Simulation summary

crystal & case & theory & remark & result \\
\hline
Al₂O₃/cation-terminated In₀.₅Ga₀.₅As(001) & O atom (bonded to 3 Al at 1.75 to 1.87 Å; 2.9 Å from the defect's centre; 2.8 Å into the amorphous Al2O3 from the interface) at an O vacancy (charge +2; 0.8 Å into the amorphous Al2O3 from the interface) in a stack & PBEsol ΔSCF on HSE06 geometries & atoms' shifts narrowly missed their lab check; one small model of the interface; the alloy is an ordered stand-in; atoms move off their sites & ΔBE (O 1s, same atom, with defect minus without) 0.90 eV; O 1s core-level shift in the initial-state approximation, with respect to the same atom in the absence of the defect 0.81 eV; final-state relaxation contribution to the O 1s BE shift vs. the same atom with no defect 0.09 eV \\
amorphous indium gallium zinc oxide with an atomic ratio of In:Ga:Zn = 1:2:1 & O atom (of a hydroxyl; neighbours Ga at 1.96 Å (which has 5 O), Zn at 2.06 Å (3 O); H at 0.969 Å; 0.97 Å from the defect) at interstitial H (charge -1; as a hydroxyl; nearest metals Zn at 2.5 Å, Ga at 2.5 Å, Ga at 2.6 Å, Zn at 2.9 Å and Ga at 3.1 Å) & HSE06 ΔSCF on r²SCAN geometries & a learned potential made the glass; it may ionize in a larger cell; metals trap two of the electrons, and in HSE06 such forms are almost never as stable as charge +1; includes a lasting rearrangement of the glass; without the cell's charged background, about 0.2 eV higher per unit of positive charge & ΔBE(O 1s) relative to the O mean in the defect-free film 0.28 eV \\
In-Ga-O in the amorphous phase (In:Ga at. ratio 1:2) & O atom (neighbours Ga at 1.83 Å (which has 4 O), Ga at 1.86 Å (4 O), In at 2.17 Å (5 O); 2.64 Å from the defect) at an O vacancy (charge 0; the missing O was bonded to 2 In and 2 Ga; nearest metals Ga at 1.5 Å, In at 1.8 Å, In at 2.2 Å, Ga at 2.5 Å and Ga at 3.7 Å) & LAK ΔSCF on r²SCAN geometries & not checked against measurements; a learned potential made the glass & ΔBE(O 1s) relative to the O mean in the defect-free film 0.84 eV \\
GeO₂/Ge(001) stack & O atom (bonded to 2 Ge at 1.74 to 1.77 Å with an angle of 129°; 4.2 Å from the defect's centre; at the interface) at a Ge dangling bond (backed by three Ge) (charge -1; 1.1 Å into the Ge from the interface) in a stack & PBEsol ΔSCF on HSE06 geometries & atoms' shifts narrowly missed their lab check; one small model of the interface & O 1s binding energy shift relative to the average inside the defect-free amorphous GeO₂ -0.91 eV; oxygen 1s chemical shift excluding final-state screening, referred to the average photoemission line inside the amorphous GeO₂ film without the defect -0.29 eV; final-state contribution to the O 1s core-level shift relative to the mean line inside defect-free amorphous GeO₂ -0.62 eV \\